* Sc5Rh6Ga (space group Immm): r2SCAN ε_2^inter(3 eV) 8.1, ε_2^inter(5 eV) 15